Calculated properties

- V6BiSb3 (space group R3m): optB86b-vdW (remark: doubtful: it includes the strain energy of another functional's geometry) mixing energy relative to V3Sb2 and V3Bi2 in the R-3m structure 13.76 meV per atom